DFT results

Sn₂TeS₆ (space group P3̄1m), two-dimensional (2D) nanosheet, N = 4 layers | TM | calculated band-gap energy: 1.06 eV
W₂B (space group I4/mcm), point defect Zn_W, 1 out of 16 | HSE06 hybrid DFT | ΔE_sub: 1.50 eV